[vdW-DF3-opt1] ScI₃ (scandium iodide), yttrium dopant on a scandium site in a sheet, 1 of 8 replaced: substitution energy = -0.56 eV